r2SCAN run on O vacancy near the interface of HfO2 on SiO2 on Si(001), bottom Si(001)/a-SiO2 interface #4, 1.3 Å into the a-SiO2, site bonded to 2 Si (remark: one site in one model; one charge is only metastable; the same calculation in HSE06 missed its lab check) finished: +2/+1 CTL with respect to the VBM of Si = -0.07 eV, +2/0 CTL with respect to the VBM of Si = -0.69 eV, +1/0 CTL with respect to the VBM of Si = -1.30 eV
TASK run on SiO2 on Si(001), Si dangling bond (backed by three Si, a model of the Pb1 centre) near the interface, 0.7 Å into the Si from interface 2 (remark: one site in one model; one charge is only metastable; the same calculation in HSE06 failed its lab check) finished: +1/0 CTL with respect to the VBM of Si = -0.48 eV